Calculated properties

According to PBEsol, Ta2Ni3Si [#194] has a ΔHf of -0.53 eV/atom.
At the r²SCAN+rVV10 level, LiGe3SbTe5 [#160] shows a ΔHf of -0.22 eV/atom.
According to r²SCAN, Ta2Ru5SiB2 [#127] has a ΔHf of -0.68 eV/atom.
According to r²SCAN with independent particles and HSE06's gap, InSiTe3 [#162] has a spread in the absorption edge across light polarizations of 0.08 eV, an IPA optical dielectric constant of 11.92, a maximum theoretical power conversion efficiency (PCE) of a solar absorber layer 500 nm thick of 14.2 % and an α(589 nm) of 20.07 per μm.